Calculated properties

Q: What does PET-OMat-S (machine-learned potential) give for Zr4RhGa (space group I422)?
A: The isotropic shear modulus μ (Hill approximation) is 27.67 GPa, the polycrystalline Young's modulus (Hill) is 76.60 GPa, the elastic constant C11 is 148.3 GPa, the elastic constant C12 is 102.0 GPa, the elastic constant C13 is 83.54 GPa and the elastic constant C33 is 157.3 GPa.